When Fe6InGe (P4/mmm) is calculated with GAM, the cell volume per atom is 13.5 Å³/atom.